First-principles data

compound	case	theory	remark	calculated dopant-induced band-gap change ΔEg between host-derived band edges [eV]
AlN (P63mc) with Si on 1.39% of the Al sites (6.7×10²⁰ cm⁻³)	periodic array of neutral dopants, at the undoped r2SCAN lattice, site symmetry m, no spin-orbit coupling	r2SCAN	not checked against measurements; another form is close in energy, and other methods may prefer it; other states lie between the host-like edges	0.013
InAlP2 (P-4m2) containing 1.4×10²¹ Sn atoms/cm³ in place of 12.5% of the Al atoms	ordered alloy, periodic array of neutral dopants, at the undoped r2SCAN lattice, no spin-orbit coupling	r2SCAN	not checked against measurements; its carriers are neither clearly free nor bound	-0.018
ZnSe (F-43m) with Br replacing 1.56% of the Se atoms (3.4×10²⁰ cm⁻³)	periodic array of neutral dopants, at the undoped r2SCAN lattice, no spin-orbit coupling	r2SCAN	the same calculation in HSE06 missed its lab check	-0.014
InGaZnO4 (space group R3m) with 6.25% W substitution on the Zn sublattice (7.7×10²⁰ cm⁻³)	crystal with Ga and Zn in separate layers, periodic array of neutral dopants, at the undoped r2SCAN lattice, site symmetry 3m, no spin-orbit coupling	TASK on r2SCAN geometries	the same calculation in HSE06 missed its lab check	-0.014
Bi-doped AlN (P63mc, 2.78% of N sites substituted, 1.3×10²¹ cm⁻³)	periodic array of neutral dopants, at the undoped r2SCAN lattice, no spin-orbit coupling	TASK on r2SCAN geometries	the same calculation in HSE06 missed its lab check; other states lie between the host-like edges	0.018